First-principles data

The reaction O-H* + NiCp2 → O-Ni(C5H5)* + CpH (first ligand exchange) on α-cristobalite SiO2(101) with 4.9 single Si-OH groups per nm² (in-plane supercell area 1.63 nm²) was studied in r2SCAN+rVV10, where its interatomic distance of the newly created Ni-O bond in the reaction product equals 1.79 angstrom.
the aqueous half-reaction [MoF3(OH)(H2O)2] + e⁻ ⇌ [MoF3(OH)(H2O)2]⁻ was studied in ωB97M-V/C-PCM//B3LYP-D4 with no outer waters and a literature proton hydration energy (remark: the same calculation in ωB97M-V/SMD missed its lab check), where its E°_red (vs. SHE) equals -0.51 V.
The band of the antisymmetric C-H stretch of CH2 bonded to C and S (mixed with the antisymmetric C-H stretch of CH3 bonded to C; one mode per cell) at the reacting site after the step EtSH → SEt* + H* (EtSH dissociates at a bond to H) on bare Cu(111) (0.9 nm² cell) was studied in rev-vdW-DF2 (remark: not checked against measurements; the product may have lower forms), where its per-cell infrared absorption intensity for light polarized normal to the surface equals 9.9 km/mol.
The band of the bend of SiH bonded to three Si (2 modes per cell) at the reacting site after the step Si2H6(g) → Si2H5* + H* (at the two atoms of one dimer (bare Si and bare Si)) on clean Si(001)-2×1 (2.4 nm² cell) was studied in r2SCAN+rVV10 (remark: not checked against measurements; this method's intensities are noisy on Si and Ge, and weak ones by twofold or more; the product may have lower forms), where its per-cell infrared absorption intensity for light polarized normal to the surface equals 1.0 km/mol.
Within transition-state theory on ωB97M-V//r2SCAN+rVV10, the reaction C2H3O2* + H* → AcOH at a full inhibitor layer of acetic acid (bound by AcOH + OH* → C2H3O2* + H2O; 3.4 per nm²) on amorphous WO3 with 4.1 × 10¹⁴ OH/cm² (model of W native oxide) (in-plane cell area 1.46 nm²) (remark: r2SCAN+rVV10 missed its lab check on layers' densities and losses; one patch of a glass that a learned potential made) is found to have an Arrhenius activation energy of the gaseous product's desorption step, 250 °C of 0.83 eV and a log10(k_des/s⁻¹) of the gaseous product at 250 °C of 10.3.
Within r2SCAN + dilute-defect thermodynamics, a Si vacancy (V(Si)) in diplatinum silicide (I4/mmm) (remark: not checked against measurements) is found to have a low-temperature effective formation energy at exact stoichiometry of 1.13 eV.
Within RPBE-D3//r2SCAN+rVV10, WCl5 adsorbed on the clean m-HfO2(-111) surface (associative (non-dissociative) adsorption at 0.76 nm⁻²) (remark: not checked against measurements) is found to have a ΔE_ads (negative means binding) of -2.97 eV.
An O atom (bonded to 2 In, 1 Ga and 1 Zn; to 2 In and 1 Zn without the defect; 1.64 Å from the defect) at an O vacancy holding one H (charge -1; as H on metal; the missing O was bonded to 2 In and 1 Zn; nearest metals Ga at 1.1 Å, Zn at 1.8 Å, Zn at 2.0 Å, In at 3.3 Å and Zn at 3.4 Å) in amorphous In-Ga-Zn oxide (In:Ga:Zn = 3:1:1) was studied in DFT-r2SCAN (remark: not checked against measurements; a learned potential made the glass; it may ionize in a larger cell; metals trap two of the electrons, and in HSE06 such forms are almost never as stable as charge +1; without the cell's charged background, about 0.2 eV higher per unit of positive charge; with the core hole its sign may differ), where its initial-state O 1s binding energy relative to the average for oxygen in the defect-free film equals -0.07 eV and its ΔEB(O 1s, initial state) with respect to the same site in the defect-free cell equals 0.24 eV.
An unsupported Ø 0.95 nm nanowire with [100] axial orientation, made of ruthenium aluminide (Pm-3m) (16 atoms/cell, cell formula Al8Ru8) was studied in PBEsol on rescaled r2SCAN geometries (remark: this method missed its lab check on elements' work functions), where its Φ equals 4.39 eV.
Within r2SCAN + a Boltzmann size-effect model, ditantalum nitride (P-3m1) (J ∥ [-12-10] on (10-10), single crystal, Fuchs-Sondheimer-type diffuse surfaces with p = 0) (remark: not checked against measurements; its bulk resistivity comes from a calculation that missed its lab check) is found to have a film resistivity ρ at t = 5 nm, T = 295 K of 32.1 uOhm cm, a film resistivity ρ at t = 10 nm, T = 295 K of 27.0 uOhm cm and a film resistivity ρ at t = 20 nm, T = 295 K of 24.5 uOhm cm.
the aqueous reaction CH3COOH + Si(OH)3(OSi(OH)3) → Si(OH)3(OC(O)(CH3)) + Si(OH)4 (undissociated molecules at 1 mol/L in pure water, no explicit solvent) was studied in PBE0-D3(BJ)/SMD//B3LYP-D4 (remark: checked against only a few measurements), where its ΔrG(25 °C) equals 25.1 kJ mol⁻¹.
CCHCHCC/RhAl(110) with mixed Al/Rh termination was studied in rev-vdW-DF2 (remark: this method missed its lab check), where its formation energy relative to CH4(g) and H2(g) equals 7.43 eV.